Computed values

Task: estimate the DD-PBE0 on HSE06 geometries result for the Zr_Al-Sc_Al complex in wurtzite aluminum nitride (space group P63mc, #186) (charge -1, spin 1, about Cs symmetry, nucleus: Al with 4 N at 1.80 to 1.91 Å, 3.2 Å from the atom with the most spin, mean of 2 alike).
Answer: quadrupole coupling eQVzz/h of ²⁷Al -4.50 MHz and net spin on the atom (in its Voronoi cell) 0.013 electrons

Q: What does HSE06 hybrid DFT give for N on O's site in monoclinic ZrO2 (space group P21/c) (on the O site with 3 Zr neighbours at a mean 2.09 Å, net spin 1 μB at charge +4 and 0 μB at charge +3, in a metastable form at charge +4) (remark: it has rearranged away from the named sites; one charge is never the lowest (negative U); the spin is unsure; such values missed their lab check)?
A: The emission width at 0 K (electron capture at charge +4) is 0.60 eV.